First-principles data

1. SrPuO$_5$ (space group C2/c): r2SCAN site-projected magnetic moment of Pu 0.10 μB
2. K2NaMnCl6 (space group I4/m): r2SCAN+U+rVV10 site-projected magnetic moment of Mn 3.76 μB
3. MgFePd$_6$ (space group P4/mmm): r2SCAN site-projected magnetic moment of Mg -0.03 μB, site-projected magnetic moment of Fe 3.53 μB
4. Fr$_2$KPuBr$_6$ (space group Fm$\bar{3}$m): r2SCAN+U site-projected magnetic moment of Pu 4.79 μB
5. Ti$_4$RuBi$_2$ (space group I4/mcm): r2SCAN site-projected magnetic moment of Ti 0.41 μB, site-projected magnetic moment of Ru -0.07 μB, site-projected magnetic moment of Bi -0.06 μB
6. HfNbNi$_2$Si$_4$ (space group P4mm): r2SCAN site-projected magnetic moment of Hf 0.10 μB, site-projected magnetic moment of Nb 0.08 μB, site-projected magnetic moment of Ni 0.47 μB
7. SrEuAmNbO6 (space group P-1): r2SCAN site-projected magnetic moment of Eu 6.55 μB
8. K3Ce2PuSe6 (space group C2/m): r2SCAN+rVV10 site-projected magnetic moment of Ce 1.02 μB, site-projected magnetic moment of Pu 4.83 μB
9. Sr$_8$CoMn$_2$N$_8$ (space group C2/m): r2SCAN site-projected magnetic moment of Co -1.63 μB, site-projected magnetic moment of Mn 1.22 μB
10. ScFeCo4 (space group F-43m): r2SCAN site-projected magnetic moment of Sc -0.40 μB, site-projected magnetic moment of Fe 3.18 μB, site-projected magnetic moment of Co 1.77 μB
11. Zr$_3$FeIr$_2$Ga$_2$Al (space group Cm): r2SCAN site-projected magnetic moment of Fe 2.24 μB
12. FeReBr$_7$ (space group Pc): r2SCAN+U+rVV10 site-projected magnetic moment of Fe 3.85 μB, site-projected magnetic moment of Re -1.76 μB
13. CsVMoF$_6$ (space group Imma): r2SCAN+U site-projected magnetic moment of V 2.24 μB, site-projected magnetic moment of Mo 1.75 μB
14. NiPd$_6$In (space group P4/mmm): r2SCAN site-projected magnetic moment of Ni 1.13 μB
15. Y3ScC2 (space group C2/m): r2SCAN+rVV10 site-projected magnetic moment of Sc 0.05 μB
16. NbFeNi$_2$ (space group I4/mmm): r2SCAN site-projected magnetic moment of Nb -0.36 μB, site-projected magnetic moment of Fe 2.51 μB, site-projected magnetic moment of Ni 0.17 μB
17. tetragonal europium orthoniobate: r2SCAN site-projected magnetic moment of Eu 5.97 μB
18. CsFeMoF6 (space group Imma): r2SCAN+U site-projected magnetic moment of Mo 1.73 μB
19. NbMoNi$_{14}$ (space group P4/mmm): r2SCAN site-projected magnetic moment of Nb -0.08 μB, site-projected magnetic moment of Mo -0.05 μB
20. C$_{23}$H$_{24}$Cl$_2$CoN$_5$O$_2$P (space group P1): r2SCAN+rVV10 site-projected magnetic moment of Co 2.46 μB
21. L12 Pd$_3$Au (space group Pm$\bar{3}$m): r2SCAN site-projected magnetic moment of Pd 0.25 μB
22. HfNi$_2$B$_4$ (space group Immm): r2SCAN site-projected magnetic moment of Ni 0.15 μB
23. Mn$_3$Ni$_{12}$Zn (space group P4/mmm): r2SCAN site-projected magnetic moment of Zn -0.04 μB
24. TiFeAl (space group Cmcm): r2SCAN site-projected magnetic moment of Ti -0.62 μB, site-projected magnetic moment of Fe 2.24 μB